crystal; theory; remark; downhill hop rate across the step edge, per path, 25 °C [s⁻¹]; downhill hop rate across the step edge, per path, 100 °C [s⁻¹]; downhill hop rate across the step edge, per path, 250 °C [s⁻¹]; downhill hop rate across the step edge, per path, 400 °C [s⁻¹]
Hf monomer at a close-packed step on Ir(100); transition-state theory on PBEsol with r2SCAN+rVV10's prefactor; the same calculation in r2SCAN+rVV10 missed its lab check on barriers; 1.1e-21; 5.4e-15; 2.3e-07; 0.0039